Calculated properties

Compound, Space group, Case, Functional, Remark, log10 of the equilibrium concentration of dissolved Br in atoms per host atom at 100 °C, log10 of the equilibrium concentration of dissolved Br in atoms per host atom at 400 °C, log10 of the equilibrium concentration of dissolved Br in atoms per host atom at 800 °C
Ni2Si, Pnma, "interstitial Br, Br takes a site of Si and pushes that atom out, under 1 bar of Br2, if no compound forms", PBEsol on rescaled r2SCAN geometries, "not checked against measurements; the whole cell distorts with the interstitial, so it may depend much on the cell's size; the small cell strains the interstitial, raising its energy", -101.0, -58.0, -38.0